Simulation summary

The (11-20) surface of 2H-ScCuO2 (P63/mmc) (8.0 Å film) was studied in PBE (remark: doubtful: it includes the strain energy of another functional's geometry), where its surface formation energy equals 1.03 J m-2. Within LDA, a (100)-oriented surface of ordered Ga0.8Al0.2P0.4As0.6 (#119) (7.9 Å slab) (remark: doubtful: it includes the strain energy of another functional's geometry) is found to have a surface formation energy of 0.89 J m-2.